Simulation summary

formula & symmetry & system & method & remark & result \\
\hline
YHf7O16 & Fm-3m & - & r²SCAN0 & - & E$_{f}$ -3.67 eV/atom \\
calcium tantalum oxide Ca$_{6}$TaO$_{8}$ & Fm$\bar{3}$m, No. 225 & (111)-oriented surface & DFT (r2SCAN) & - & surface energy γ 0.74 J/m^2 \\
Mg$_{2}$RhZn$_{3}$ intermetallic & R$\bar{3}$m, No. 166 & - & DFT (r2SCAN) & - & magnetic moment per atom 0.00 Bohr magnetons per atom \\
Ag$_{24}$MnP$_{24}$S$_{23}$ & P1, No. 1 & - & hybrid DFT (HSE06) & - & calculated band-gap energy 0.69 eV \\
CuIn2AsTe2 & Cc & (010) surface & DFT (r2SCAN) & on (010), next to In and Te & r2SCAN H$_{2}$(g) dissociative chemisorption barrier 0.893 eV; TS energy for H$_{2}$ bond scission calculated with the r2SCAN meta-GGA 0.89 eV; H$_{2}$ dissociated-state energy with the fragments next to each other (r2SCAN meta-GGA) 0.63 eV \\
Mn$_{2}$Ru$_{3}$Al$_{4}$ intermetallic & P$\bar{3}$m1, No. 164 & - & DFT (r2SCAN) & - & E$_{f}$ -0.47 eV/atom \\
CaBiS2F & P4/nmm & interstitial H & r²SCAN+rVV10, against HSE06's band edges & - & H⁺ interstitial formation energy at the valence band edge 0.11 eV \\
kesterite AgCuZnSnSe$_{4}$ & - & - & a search for surface states (r²SCAN+rVV10) & a learned potential puts a cut that couldn't be used 0.18 J/m² lower & calculated extent of unoccupied surface states into the band gap 0.00 eV; calculated intrusion of filled surface bands into the bulk gap 0.00 eV; calculated portion of the bandgap spanned by surface states 0.00 eV \\